Task: estimate the B2GP-PLYP-D3(BJ)//ωB97X-D3(BJ) result for gaseous PdO (name: palladium monoxide) (remark: the singlet is spin-contaminated, so the true gap is probably about twice this).
Answer: singlet energy relative to the triplet (without ZPE) 0.18 eV

Q: What does ωB97M-V//ωB97X-D3(BJ) give for gaseous B(PH3)⁻ (triplet, anion of: (phosphine)boron) (remark: the singlet is spin-contaminated, so the true gap is probably about twice this)?
A: The singlet energy relative to the triplet (without ZPE) is 0.32 eV.

Q: What does PBE0-D3(BJ)//ωB97X-D3(BJ) give for gaseous CoCl(CO)3 (name: tricarbonylchlorocobalt) (remark: a ground state's spin is unsure)?
A: The singlet energy relative to the triplet (without ZPE) is 0.47 eV.

Task: estimate the PBE0-D3(BJ)//ωB97X-D3(BJ) result for gaseous Zr(MeCp)⁻ (triplet, anion of: (methylcyclopentadienyl)zirconium) (remark: the singlet is spin-contaminated, so the true gap is probably about twice this).
Answer: singlet energy relative to the triplet (without ZPE) 0.36 eV

Task: estimate the B2GP-PLYP-D3(BJ)//ωB97X-D3(BJ) result for gaseous MoH5⁺ (triplet, rearranged, cation of: molybdenum pentahydride) (remark: the singlet is spin-contaminated, so the true gap is probably about twice this).
Answer: singlet energy relative to the triplet (without ZPE) 0.41 eV

Task: estimate the ωB97M-V//ωB97X-D3(BJ) result for gaseous Ni(MeCp)F (name: fluoro(methylcyclopentadienyl)nickel) (remark: the singlet is spin-contaminated, so the true gap is probably about twice this).
Answer: singlet energy relative to the triplet (without ZPE) 0.53 eV

Task: estimate the B2GP-PLYP-D3(BJ)//ωB97X-D3(BJ) result for gaseous Zr(NH2)⁻ (triplet, anion of: amidozirconium) (remark: the singlet is spin-contaminated, so the true gap is probably about twice this; spin-contaminated).
Answer: singlet energy relative to the triplet (without ZPE) 0.26 eV

Q: What does PBE0-D3(BJ)//ωB97X-D3(BJ) give for gaseous ScI (name: scandium monoiodide) (remark: the singlet is spin-contaminated, so the true gap may differ much; a ground state's spin is unsure)?
A: The singlet energy relative to the triplet (without ZPE) is 0.13 eV.

Task: estimate the ωB97M-V//ωB97X-D3(BJ) result for gaseous WCl2(OH)⁺ (triplet, cation of: dichloro(hydroxo)tungsten) (remark: the singlet is spin-contaminated, so the true gap may differ much; a ground state's spin is unsure).
Answer: singlet energy relative to the triplet (without ZPE) 0.01 eV

Q: What does PBE0-D3(BJ)//ωB97X-D3(BJ) give for gaseous Mo(NtBu)F⁺ (triplet, cation of: (tert-butylimido)fluoromolybdenum) (remark: the singlet is spin-contaminated, so the true gap is probably about twice this)?
A: The singlet energy relative to the triplet (without ZPE) is 0.38 eV.

Q: What does B2GP-PLYP-D3(BJ)//ωB97X-D3(BJ) give for gaseous W(NtBu) (name: (tert-butylimido)tungsten) (remark: the singlet is spin-contaminated, so the true gap is probably about twice this; spin-contaminated)?
A: The singlet energy relative to the triplet (without ZPE) is 0.20 eV.

Q: What does PBE0-D3(BJ)//ωB97X-D3(BJ) give for gaseous Nb(NtBu)Cl (name: (tert-butylimido)chloroniobium) (remark: the singlet is spin-contaminated, so the true gap is probably about twice this)?
A: The singlet energy relative to the triplet (without ZPE) is 0.28 eV.

Q: What does ωB97M-V//ωB97X-D3(BJ) give for gaseous GaS⁺ (triplet, cation of: gallium monosulfide) (remark: the singlet is spin-contaminated, so the true gap is probably about twice this)?
A: The singlet energy relative to the triplet (without ZPE) is 0.45 eV.

Q: What does r²SCAN-D4//ωB97X-D3(BJ) give for gaseous RhF2Cl (name: chlorodifluororhodium) (remark: the singlet is spin-contaminated, so the true gap is probably about twice this)?
A: The singlet energy relative to the triplet (without ZPE) is 0.33 eV.

Q: What does B2GP-PLYP-D3(BJ)//ωB97X-D3(BJ) give for gaseous SBr⁺ (triplet, cation of: sulfur monobromide) (remark: the singlet is spin-contaminated, so the true gap is probably about twice this)?
A: The singlet energy relative to the triplet (without ZPE) is 0.32 eV.

Q: What does ωB97M-V//ωB97X-D3(BJ) give for gaseous GeMe⁻ (triplet, anion of: methylgermanium) (remark: the singlet is spin-contaminated, so the true gap is probably about twice this)?
A: The singlet energy relative to the triplet (without ZPE) is 0.21 eV.

Task: estimate the B2GP-PLYP-D3(BJ)//ωB97X-D3(BJ) result for gaseous Ni(acac)⁺ (triplet, cation of: (acetylacetonato)nickel) (remark: the singlet is spin-contaminated, so the true gap may differ much).
Answer: singlet energy relative to the triplet (without ZPE) 0.35 eV

Q: What does PBE0-D3(BJ)//ωB97X-D3(BJ) give for gaseous Nb(OMe)2⁻ (triplet, anion of: dimethoxoniobium) (remark: the singlet is spin-contaminated, so the true gap is probably about twice this)?
A: The singlet energy relative to the triplet (without ZPE) is 0.27 eV.

Q: What does B2GP-PLYP-D3(BJ)//ωB97X-D3(BJ) give for gaseous BiBr2⁻ (triplet, anion of: bismuth dibromide)?
A: The singlet energy relative to the triplet (without ZPE) is 0.24 eV.

Task: estimate the B2GP-PLYP-D3(BJ)//ωB97X-D3(BJ) result for gaseous MoO(NH2)⁻ (triplet, anion of: amidooxomolybdenum) (remark: the singlet is spin-contaminated, so the true gap is probably about twice this; spin-contaminated).
Answer: singlet energy relative to the triplet (without ZPE) 0.23 eV